Computed values

Sc2YSb (Cmcm, #63) by r2SCAN+rVV10 -> shear modulus 44.8 GPa, Young's modulus 111 GPa, Poisson ratio 0.24, density 4.92 g/cm³, hydrostatic bulk modulus 70.7 GPa, universal anisotropy index 0.63
ZrHfSrBaO6 (F-43m, #216) by DFT-r2SCAN -> shear modulus 99.1 GPa, Young's modulus 247 GPa, Poisson ratio 0.24, density 6.80 g/cm³, hydrostatic bulk modulus 161 GPa, universal anisotropy index 0.10
InCoBa2O5 (P21, #4) by r2SCAN+U -> shear modulus 33.2 GPa, Young's modulus 87.2 GPa, Poisson ratio 0.31, density 6.18 g/cm³, hydrostatic bulk modulus 75.8 GPa, universal anisotropy index 1.8
YPdAu (I4mm) by DFT-r2SCAN -> shear modulus 35.8 GPa, Young's modulus 96.8 GPa, Poisson ratio 0.35, density 10.8 g/cm³, hydrostatic bulk modulus 107 GPa, universal anisotropy index 0.78
SnCdNaKS4 (I-4, #82) by r2SCAN+rVV10 -> shear modulus 11.5 GPa, Young's modulus 30.6 GPa, Poisson ratio 0.33, density 3.37 g/cm³, hydrostatic bulk modulus 25.6 GPa, universal anisotropy index 1.8
InMg5 (Amm2, #38) by DFT-r2SCAN -> shear modulus 18.2 GPa, Young's modulus 47.7 GPa, Poisson ratio 0.31, density 2.90 g/cm³, hydrostatic bulk modulus 42.2 GPa, universal anisotropy index 0.06
Zn9Hf2La (R-3m, #166) by DFT-r2SCAN -> shear modulus 57.1 GPa, Young's modulus 144 GPa, Poisson ratio 0.26, density 8.91 g/cm³, hydrostatic bulk modulus 101 GPa, universal anisotropy index 0.06
Cu3Au-type Zn3Mn by DFT-r2SCAN -> shear modulus 59.8 GPa, Young's modulus 148 GPa, Poisson ratio 0.24, density 7.54 g/cm³, hydrostatic bulk modulus 95.8 GPa, universal anisotropy index 0.41
Ba3WN3 (P63/m) by r2SCAN+rVV10 -> shear modulus 25.5 GPa, Young's modulus 65.1 GPa, Poisson ratio 0.28, density 6.28 g/cm³, hydrostatic bulk modulus 47.7 GPa, universal anisotropy index 0.11
Al3Ca4Ge (Pmm2, #25) by DFT-r2SCAN -> shear modulus 23.7 GPa, Young's modulus 59.2 GPa, Poisson ratio 0.25, density 2.37 g/cm³, hydrostatic bulk modulus 37.5 GPa, universal anisotropy index 1.1
Au4Ag3Cu (I4/mmm, #139) by DFT-r2SCAN -> shear modulus 28.2 GPa, Young's modulus 78.9 GPa, Poisson ratio 0.40, density 14.6 g/cm³, hydrostatic bulk modulus 133 GPa, universal anisotropy index 0.99
NiVP2 (Pnma, #62) by DFT-r2SCAN -> shear modulus 114 GPa, Young's modulus 283 GPa, Poisson ratio 0.25, density 5.83 g/cm³, hydrostatic bulk modulus 184 GPa, universal anisotropy index 0.19
Ca2PBr (R-3m) by r2SCAN+rVV10 -> shear modulus 25.8 GPa, Young's modulus 63.7 GPa, Poisson ratio 0.23, density 2.98 g/cm³, hydrostatic bulk modulus 39.5 GPa, universal anisotropy index 0.14
Ag5Ga (C2/m) by DFT-r2SCAN -> shear modulus 21.8 GPa, Young's modulus 61.1 GPa, Poisson ratio 0.40, density 9.89 g/cm³, hydrostatic bulk modulus 101 GPa, universal anisotropy index 4.0
Zn3PtIrRhY3 (P-6, #174) by DFT-r2SCAN -> shear modulus 34.8 GPa, Young's modulus 94.6 GPa, Poisson ratio 0.36, density 9.22 g/cm³, hydrostatic bulk modulus 113 GPa, universal anisotropy index 0.70
CsAuCl4 (cesium tetrachloroaurate) (C2/c, #15) by r2SCAN+rVV10 -> shear modulus 3.6 GPa, Young's modulus 9.8 GPa, Poisson ratio 0.38, density 4.34 g/cm³, hydrostatic bulk modulus 12.8 GPa, universal anisotropy index 9.4; vs measured: density = 4.118 g/cm³ (monoclinic)
C13H16O (Cc, #9) by r2SCAN+rVV10 -> shear modulus 6.7 GPa, Young's modulus 17.1 GPa, Poisson ratio 0.28, density 1.28 g/cm³, hydrostatic bulk modulus 12.6 GPa, universal anisotropy index 0.54
NbCoO4 (C2/m, #12) by r2SCAN+U -> shear modulus 81.8 GPa, Young's modulus 215 GPa, Poisson ratio 0.31, density 5.08 g/cm³, hydrostatic bulk modulus 192 GPa, universal anisotropy index 1.0
HgC2NH2I2 (P-1, #2) by r2SCAN+rVV10 -> shear modulus 5.2 GPa, Young's modulus 13.2 GPa, Poisson ratio 0.28, density 4.81 g/cm³, hydrostatic bulk modulus 10.2 GPa, universal anisotropy index 2.1
InAuHf2 (P4/mmm, #123) by DFT-r2SCAN -> shear modulus 53.3 GPa, Young's modulus 140 GPa, Poisson ratio 0.31, density 13.8 g/cm³, hydrostatic bulk modulus 125 GPa, universal anisotropy index 0.62
V4SiTe4 (Pbam) by r2SCAN+rVV10 -> shear modulus 18.8 GPa, Young's modulus 45.9 GPa, Poisson ratio 0.22, density 5.91 g/cm³, hydrostatic bulk modulus 22.1 GPa, universal anisotropy index 3.1
PdSc3S (Cmcm, #63) by DFT-r2SCAN -> shear modulus 42.5 GPa, Young's modulus 110 GPa, Poisson ratio 0.30, density 4.55 g/cm³, hydrostatic bulk modulus 91.2 GPa, universal anisotropy index 0.40
Ga4MgLa5 (P4/mmm, #123) by DFT-r2SCAN -> shear modulus 24.7 GPa, Young's modulus 63.6 GPa, Poisson ratio 0.28, density 5.97 g/cm³, hydrostatic bulk modulus 49.2 GPa, universal anisotropy index 1.3
RuAgO4 (I-4, #82) by DFT-r2SCAN -> shear modulus 7.4 GPa, Young's modulus 18.8 GPa, Poisson ratio 0.28, density 4.64 g/cm³, hydrostatic bulk modulus 13.8 GPa, universal anisotropy index 1.7
C15 Pt2Tm by DFT-r2SCAN -> shear modulus 82.3 GPa, Young's modulus 215 GPa, Poisson ratio 0.31, density 17 g/cm³, hydrostatic bulk modulus 187 GPa, universal anisotropy index 0.33
Re2P5 (P-1, #2) by DFT-r2SCAN -> shear modulus 125 GPa, Young's modulus 302 GPa, Poisson ratio 0.21, density 7.98 g/cm³, hydrostatic bulk modulus 174 GPa, universal anisotropy index 0.25
Ni4TiHf2Ge4 (Immm, #71) by DFT-r2SCAN -> shear modulus 94.6 GPa, Young's modulus 240 GPa, Poisson ratio 0.27, density 9.75 g/cm³, hydrostatic bulk modulus 170 GPa, universal anisotropy index 0.11
Au4Sr2Ge3Si (P-4m2, #115) by DFT-r2SCAN -> shear modulus 25.6 GPa, Young's modulus 69.5 GPa, Poisson ratio 0.36, density 9.49 g/cm³, hydrostatic bulk modulus 81.6 GPa, universal anisotropy index 0.12
La4Mn5Si4O22 (C2/m) by r2SCAN+U -> shear modulus 58.1 GPa, Young's modulus 153 GPa, Poisson ratio 0.32, density 5.13 g/cm³, hydrostatic bulk modulus 140 GPa, universal anisotropy index 0.42
Ag2InGaTe4 (I-42m) by r2SCAN+rVV10 -> shear modulus 14.8 GPa, Young's modulus 40.2 GPa, Poisson ratio 0.36, density 5.96 g/cm³, hydrostatic bulk modulus 47.2 GPa, universal anisotropy index 0.86
InBa2TeO6 (Fm-3m, #225) by DFT-r2SCAN -> shear modulus 77.6 GPa, Young's modulus 196 GPa, Poisson ratio 0.26, density 6.85 g/cm³, hydrostatic bulk modulus 137 GPa, universal anisotropy index 0.01
Zn2Ir2CoMnTa2 (P-4m2, #115) by DFT-r2SCAN -> shear modulus 71.1 GPa, Young's modulus 191 GPa, Poisson ratio 0.34, density 14.2 g/cm³, hydrostatic bulk modulus 204 GPa, universal anisotropy index 3.4